| crystal | space group | functional | formation energy [eV per atom] |
|---|---|---|---|
| TiRh$_{2}$Li | P4/mmm | MS-PBEl | -0.6 |
| Y2GeS | I-42d | GGA-PBEsol | -1.0 |